With HSE06 hybrid DFT, we obtain for a Hf atom (bonded to 5 O at 1.91 to 2.18 Å; 3.5 Å from the defect's centre; 2.8 Å into the amorphous Hf0.5Zr0.5O2 from the SiO2/Hf0.5Zr0.5O2 interface nearest the channel's lower face) at interstitial H (charge +1; 1.0 Å into the amorphous Hf0.5Zr0.5O2 from the SiO2/Hf0.5Zr0.5O2 interface nearest the channel's lower face) in a stack of Hf0.5Zr0.5O2 on SiO2/Si(001) (remark: one small model of the interface) a hafnium partial atomic charge (IAO scheme, ground state) of 1.59 e.